DFT results

ScMgPdGa in F-43m by r²SCAN => shear modulus 35.6 GPa, Young's modulus (Y) 94.8 GPa, ν 0.33, theoretical density 5.85 g/cc, B 93.3 GPa, A^U 2.4
CuInZrTe2Se in Cmcm by r2SCAN+rVV10 => shear modulus 28.5 GPa, Young's modulus (Y) 69.5 GPa, ν 0.22, theoretical density 6.63 g/cc, B 40.6 GPa, A^U 0.43
Ti2TaC2 in C2/c by r²SCAN => shear modulus 136 GPa, Young's modulus (Y) 333 GPa, ν 0.22, theoretical density 8.02 g/cc, B 200 GPa, A^U 0.42
Cr1 Mo1 Pt1 Ru1 in Pmmm by r²SCAN => shear modulus 134 GPa, Young's modulus (Y) 340 GPa, ν 0.26, theoretical density 12.9 g/cc, B 239 GPa, A^U 0.64
PdF4 in Fdd2 by r²SCAN => shear modulus 21.3 GPa, Young's modulus (Y) 54.1 GPa, ν 0.27, theoretical density 4.84 g/cc, B 33.0 GPa, A^U 1.6
Y2Pt4CuSi3 in P-4m2 by r²SCAN => shear modulus 22.3 GPa, Young's modulus (Y) 64.1 GPa, ν 0.43, theoretical density 10.7 g/cc, B 161 GPa, A^U 28
C11H19NO4 in P1 by r2SCAN+rVV10 => shear modulus 7.4 GPa, Young's modulus (Y) 18.6 GPa, ν 0.26, theoretical density 1.33 g/cc, B 11.3 GPa, A^U 2.6
Al2 Ba1 Mg2 in I4/mmm by r²SCAN => shear modulus 28.7 GPa, Young's modulus (Y) 69.3 GPa, ν 0.21, theoretical density 2.89 g/cc, B 39.3 GPa, A^U 0.23
Co3Ti(PO4)4 in Pm by r2SCAN+U => shear modulus 51.2 GPa, Young's modulus (Y) 121 GPa, ν 0.18, theoretical density 3.68 g/cc, B 63.6 GPa, A^U 0.35
monoclinic BaBiO3 in C2/m by r²SCAN => shear modulus 46.3 GPa, Young's modulus (Y) 123 GPa, ν 0.33, theoretical density 7.90 g/cc, B 118 GPa, A^U 0.49; vs measured: bulk modulus 157 GPa (high-pressure X-ray diffraction); BaBiO3 (orthorhombic): density 7.88 g/cm³
Al1 Co1 Ni2 in I4/mmm by r²SCAN => shear modulus 82.6 GPa, Young's modulus (Y) 217 GPa, ν 0.31, theoretical density 7.57 g/cc, B 191 GPa, A^U 1.8
anatase-type ZrO2 by r²SCAN => shear modulus 39.5 GPa, Young's modulus (Y) 111 GPa, ν 0.40, theoretical density 4.75 g/cc, B 183 GPa, A^U 2.8; vs measured: ZrO2 (phase not stated): shear modulus 95 GPa (ceramic, 298 K, dense, CaO-stabilised), Young's modulus 205 GPa (298 K), Poisson's ratio 0.3 (commercial gauge block ceramic), density 5.76 g/cm³, bulk modulus 212 GPa
C13H11CoNO6 in P-1 by r2SCAN+rVV10 => shear modulus 10.0 GPa, Young's modulus (Y) 27.1 GPa, ν 0.35, theoretical density 1.88 g/cc, B 17.6 GPa, A^U 10
C13H12O4 in P21 by r2SCAN+rVV10 => shear modulus 5.8 GPa, Young's modulus (Y) 15.2 GPa, ν 0.31, theoretical density 1.51 g/cc, B 12.7 GPa, A^U 1.4
S3 Sb1 Tl3 in R3m by r2SCAN+rVV10 => shear modulus 11.0 GPa, Young's modulus (Y) 28.6 GPa, ν 0.31, theoretical density 7.13 g/cc, B 24.6 GPa, A^U 0.19
O3-NaRhO2 by r²SCAN => shear modulus 76.0 GPa, Young's modulus (Y) 192 GPa, ν 0.26, theoretical density 6.11 g/cc, B 129 GPa, A^U 0.73